DFT results

TaSi4C5 (R3m, no. 160), neutral missing C atom (site 2 of 5), 40-atom simulation cell, with respect to the elemental phases; GGA-PBEsol; ΔE_f: 0.89 eV
CuAl3 (P4/mmm, no. 123), neutral Al-on-Cu antisite defect, in the copper-rich limit, using a cell of 32 atoms; PET-OMAD-S (machine-learned potential); ΔE_f: 0.88 eV
MgZnSe2 (P3m1), neutral Se-on-Zn antisite, 36-atom cell, from the pure elements; MACE-MPA-0 (machine-learned potential); ΔE_f: 2.98 eV
ilmenite-type LN (R-3, no. 148), neutral missing Li atom, 40-atom simulation cell, with respect to the elemental phases; MACE-MPA-0 (machine-learned potential); ΔE_f: 3.72 eV
dhcp aluminum, neutral monovacancy (site 2 of 2), 36-atom simulation cell, with respect to the elemental phases; PET-OMat-S (machine-learned potential); ΔE_f: 0.55 eV
WMoB4 (R3m, no. 160), neutral missing Mo atom, 24-atom simulation cell, with respect to the elemental phases; r²SCAN (remark: doubtful: it includes the strain energy of another functional's geometry); ΔE_f: 2.74 eV
GaB5As6 (Pmm2, no. 25), neutral B-on-As antisite defect (site 3 of 4), 24-atom simulation cell, with respect to the elemental phases; vdW-DF-cx (remark: doubtful: it includes the strain energy of another functional's geometry); ΔE_f: 2.10 eV
GaAl3O6 (R3), neutral Ga vacancy, 40-atom cell, from the pure elements; r²SCAN (remark: doubtful: it includes the strain energy of another functional's geometry); ΔE_f: 9.34 eV
Ta3WMo2 (Amm2), neutral W-on-Ta antisite (next to 4 Mo, 6 Ta and 4 W), 24-atom cell, from the pure elements; r²SCAN+SOC (remark: doubtful: it includes the strain energy of another functional's geometry); ΔE_f: 0.04 eV
HfNbCN (R3m, no. 160), neutral missing C atom, 28-atom simulation cell, with respect to the elemental phases; DFT-LDA (remark: doubtful: it includes the strain energy of another functional's geometry); ΔE_f: 1.76 eV
ThRh3 (Pm-3m, no. 221), neutral interstitial Th, in the thorium-rich limit, using a cell of 32 atoms; r²SCAN+D3(BJ) (remark: doubtful); ΔE_f: 0.39 eV
Hg2Mg4Se3Te3 (P3m1), neutral Te-on-Se antisite (site 1 of 3), 48-atom cell, from the pure elements; SevenNet-0+D3(BJ) (machine-learned potential); ΔE_f: 0.43 eV
HfZrO4 (P-4m2), neutral Hf vacancy, 24-atom cell, from the pure elements; GGA-PBE (remark: doubtful: it includes the strain energy of another functional's geometry); ΔE_f: 16.17 eV
potassium tetrachloropalladate (P4/mmm, no. 123), neutral missing K atom, biaxially strained by +0.75% in the (001) plane, supercell of 28 atoms, pure-element chemical potentials; PET-OMat-S (machine-learned potential); ΔE_f: 4.09 eV
Cd2ZnSe2Te (Cm, no. 8), neutral missing Se atom (next to 2 Cd and 2 Zn), 36-atom simulation cell, with respect to the elemental phases; SevenNet-l3i5+D3(BJ) (machine-learned potential); ΔE_f: 2.73 eV
scheelite hafnium germanate, neutral interstitial O, 24-atom simulation cell, with respect to the elemental phases; MACE-MPA-0 (machine-learned potential); ΔE_f: 2.57 eV